Computed values

α-BeCl2 in Ibam, Mg on Be's site, in the growth that favours it most
functional: r2SCAN+rVV10 with HSE06 band edges
formation energy at the VBM for charge state +1: -0.42 eV
formation energy at the VBM for charge state 0: 0.76 eV
formation energy at the VBM for charge state -1: 8.30 eV
formation energy at the VBM for charge state -2: 16.55 eV